Computed values

formula  symmetry  system  theory  remark  result
CF3COOH on the 2×1 Si(100) surface, each dimer half OH- and half H-terminated, with the OH ends all on one side of the row  -  coverage 0.85 per nm², reacted: 1 of its O on 1 Si, 1 of its C on 1 Si, inserted into a surface bond, and in the surface 1 Si-Si bond opened  ωB97M-V//r2SCAN+rVV10  not checked against measurements; other products may be lower  reactive chemisorption energy, gas-phase reference (negative = exothermic) -1.68 eV
O_i in a-In-Zn-O (In:Zn = 1:5)  -  at a site where it rests at charge 0 as a peroxide ion, with O bonded to In at 2.19 Å, Zn at 2.32 Å, and O bonded to Zn at 1.99 Å, Zn at 2.02 Å, In at 2.34 Å  HSE06  a learned potential made the glass; not checked against measurements, and a related check on crystals missed; a single hole may be bound too weakly; one site in one model; includes a lasting rearrangement of the glass  U_eff -0.07 eV
Mg and Zr co-doped wurtzite GaN (25% and 25% of cation sites, respectively)  -  stress-free, Ga24Mg12Zr12N48 SQS supercell, one configuration, monodomain  LDA  the same calculation in r2SCAN+rVV10 missed its lab check  piezoelectric strain constant d33 39.2 pm/V; piezoelectric strain constant d31 -13.7 pm/V; piezoelectric strain constant d15 -4.1 pm/V; effective thin-film piezoelectric constant d33,f, clamped in plane, along c 18.72 pm/V
amorphous InGaZnO4 (cooled at 270 K/ps)  -  Ga atom (neighbours O at 1.85, 1.87 and 1.93 Å; H at 1.57 Å; nearest metal Zn at 3.00 Å; 1.57 Å from the defect) at an O vacancy holding one H (charge -1; as H on metal; the missing O was bonded to 2 In, 1 Ga and 1 Zn; nearest metals In at 1.9 Å, Ga at 1.9 Å, Zn at 2.0 Å, In at 2.7 Å and Ga at 3.6 Å)  r2SCAN  such values missed their lab check; a learned potential made the glass; it may ionize in a larger cell; metals trap two of the electrons, and in HSE06 such forms are almost never as stable as charge +1  ⁷¹Ga C_Q 21.6 MHz; ηQ 0.86
4H-carborundum  P63mc  Sc_Si–C_Si pair, 4H polytype, charge 0, Cs symmetry, local vibrational mode: the 4th highest of 4, mostly of atoms other than the defect's C, in a phonon gap  r2SCAN  its lab check passed, but had no case like this  ω_harm 659 1/cm; harmonic frequency with ¹³C substituted for ¹²C at the defect C atom 657 1/cm; harmonic vibrational frequency with carbon-13 substituted for carbon-12 at a neighboring site 1.42 Å from the defect's carbon atom 647 1/cm
RhF4 on Rh(111)  -  -  RPBE//rev-vdW-DF2  the same calculation in rev-vdW-DF2 missed its lab check on binding energies  Gibbs adsorption energy within the harmonic approximation at 200 °C and 10 Pa -1.12 eV; Gibbs adsorption energy within the harmonic approximation at 300 °C and 10 Pa -0.84 eV; Gibbs adsorption energy within the harmonic approximation at 400 °C and 10 Pa -0.58 eV
alpha-quartz silicon dioxide  P3221  O_i–O_i pair, charge 0, spin 1, about C1 symmetry, nucleus: O with 2 Si at 1.61 to 1.62 Å, 3.2 Å from the atom with the most spin  PBEsol on HSE06 geometries  -  isotropic ¹⁷O HFCC -1.28 MHz; ¹⁷O anisotropic HFCC A_aniso (A∥ = A_iso + 2A_aniso) -1.21 MHz; ¹⁷O quadrupole coupling constant -5.29 MHz; Voronoi atomic spin population ρ 0.011 electrons
Ti2Cu  I4/mmm  r2SCAN structure  r2SCAN + Boltzmann transport with a constant mean free path  this method missed its lab check  295 K ordinary Hall coeff. (low field, B along a, − for electrons, + for holes) 5.47 ×10⁻¹⁰ m³/C; normal Hall coefficient at 295 K in a weak magnetic field parallel to c (negative for n-type conduction) 1.34 ×10⁻¹⁰ m³/C; direction-averaged ordinary low-field Hall coefficient RH at 295 K (negative for electrons) 4.09 ×10⁻¹⁰ m³/C
gaseous PO(OH)  -  name: hydroxooxophosphorus  ωB97M-V//ωB97X-D3(BJ)  not checked against measurements  first vertical ionization energy 11.20 eV; AIE 10.97 eV; adiabatic electron affinity 0.24 eV; E(neutral) − E(anion) at the anion's equilibrium geometry 0.53 eV
gas-phase reaction SbH2(NEtMe) → SbH2 + NEtMe  -  -  a collision-limit estimate on r2SCAN-D4//PBE0-D3(BJ)  not checked against measurements  log10 of the upper-bound first-order rate constant (s⁻¹) in the high-pressure limit at 200 °C -0.6; log10 of the upper-bound first-order rate constant (s⁻¹) in the high-pressure limit at 300 °C 2.7; log10 of the upper-bound first-order rate constant (s⁻¹) in the high-pressure limit at 400 °C 5.1
o-hafnium dioxide  Pca21  Ti_Hf, spin-polarized, total moment 2 μB at charge state +2 and 1 μB at charge state +1  HSE06  the same atoms are lower as another defect  configuration coordinate displacement ΔQ for the +2/+1 transition 3.48 amu^½ Å; largest atomic displacement between the +2 and +1 charge states 0.17 angstrom
Mo3Al  Pm-3n  N_i  r2SCAN  -  ΔV_rel, 216-site supercell 11.2 Å3; d_min(defect–Mo) 1.89 angstrom; Q_Bader(N), defect atom -1.55 e
amorphous In-Ga-Zn-O (In:Ga:Zn = 5:1:3)  -  O atom (neighbours Zn at 1.89 Å (which has 4 O), Zn at 1.98 Å (4 O), In at 2.08 Å (6 O), In at 2.32 Å (6 O)), pristine structure from quench run 3  r2SCAN ΔSCF  not checked against measurements; a learned potential made the glass  O 1s BE shift vs. mean O BE of the defect-free film -0.14 eV
gas-phase reaction MoOF4 + Si(OH)(CH3)(OSiH3)2 → Mo(OSi(CH3)(OSiH3)2)(OH)F4  -  second reactant: a molecular model of a silanol beside a methyl; surface modeled: a low-k organosilicate  ωB97X-D3(BJ)  -  Hirshfeld charge of the molybdenum atom in the product 1.10 e
free pair of neutral helium and nickel atoms  -  state: lowest found, energy reference: free atoms  scalar-relativistic r2SCAN  not checked against measurements  pair potential V(r) at r = 1.2 Å 2.584 eV; pair potential V(r) at r = 1.3 Å 1.664 eV; pair potential V(r) at r = 1.4 Å 1.158 eV; pair potential V(r) at r = 1.5 Å 0.799 eV; pair potential V(r) at r = 1.6 Å 0.575 eV; pair potential V(r) at r = 1.8 Å 0.352 eV
ligand redistribution MoO2Cl2(g) + Al(CH3)3(g) → MoO2(CH3)Cl(g) + Al(CH3)2Cl(g)  -  -  r2SCAN-D4//ωB97X-D3(BJ)  not checked against measurements  enthalpy barrier at 298 K with respect to the free reactants on the singlet potential energy surface -46.3 kJ/mol
first transition state in the aqueous cleavage of the B-O bond of [B(OH)2(OOH)-OH]⁻ by H2O2 (keeping its O-O bond)  -  3 further explicit waters, etchant at 1 mol/L, dissociative path; at this point: B-O breaks and H transfer  B3LYP-D4/C-PCM  -  B(central)–O(leaving) bond length 2.047 angstrom; abs(ν_imag) 219 1/cm
Hf0.5Zr0.5O2 in the polar orthorhombic Pca2_1 structure doped with Sn at 6.25% of cation sites and containing uncompensated O vacancies at 3.12% of O sites  -  fully relaxed, single Hf15Zr15Sn2O62 SQS  HSE06  not checked against measurements  BH 187 GPa; Hill-averaged shear modulus 100 GPa
H-covered Si(001)-2×1  -  reaction GeH2(g) + H* → GeH3* (insertion in a surface bond) at a surface Ge atom next to Si, 2.36 nm² cell  transition-state theory on ωB97M-V//r2SCAN+rVV10 with a CCSD(T) cluster correction  not checked against measurements  log10 of the rate coefficient in s⁻¹ for crossing the barrier out of the adsorbed state at 400 °C 11.6; log10 of the rate coefficient in s⁻¹ for crossing the barrier out of the adsorbed state at 600 °C 12.1; log10 of the rate coefficient in s⁻¹ for crossing the barrier out of the adsorbed state at 800 °C 12.4
wurtzite Al0.67Sc0.33N(0001) film sandwiched between two Pt(111) electrodes under short-circuit boundary conditions  -  8 cation planes thick, ordered alloy with zigzag chains of the rarer cation, fcc Pt strained to fit the film, abrupt single-domain model, with 1/3 N removed and 1/3 O added for each outermost cation at its top interface  LDA on r2SCAN+rVV10 geometries  not checked against measurements  change in mean electron barrier of both interfaces on polarization reversal (Pup − P_down) -0.45 eV; net energy change on reversing the polarization from down to up -0.07 J m-2
the gas-phase dissociative ionization e⁻ + NbF5 → NbF4⁺ + F + 2 e⁻  -  -  r2SCAN-D4//ωB97X-D3(BJ)  not checked against measurements  thermochemical threshold at 0 K 13.52 eV
phosphorus at the (11-22)[1-100] symmetric tilt grain boundary in hcp ruthenium  -  A = 0.95 nm² per solute  PBEsol  the same calculation in r2SCAN missed its lab check  minimum segregation energy over all sites, relative to a substitutional site in bulk Ru (negative if bound) -0.63 eV
ferroelectric LiTaO3  R3c  W on Li's site  HSE06  spin-orbit coupling matters here, and is left out; less sure for a partly filled d or f shell; the host's gap is unsure  E(+4/+3) - E_VBM 3.53 eV; E_CBM - E(+4/+3) 1.96 eV; E(+3/+2) - E_VBM 3.80 eV; E_CBM - E(+3/+2) 1.68 eV; E(+2/+1) - E_VBM 4.37 eV; E_CBM - E(+2/+1) 1.11 eV
NO adsorbed on Ni-terminated δ-Ni2Si(100) (axes b < a < c)  -  -  detailed balance with unit sticking on rev-vdW-DF2  this method missed its lab check on binding energies  log10(k_des/s⁻¹) at 200 °C -6.6; log10(k_des/s⁻¹) at 300 °C -2.7; log10(k_des/s⁻¹) at 400 °C 0.0